DFT results

Crystal, Symmetry, Functional, Reciprocal of the direction-averaged inverse hole effective mass [mₑ]
ordered Ge0.75Si0.25O2, "C2/m, monoclinic", GLLB-SC, 1.528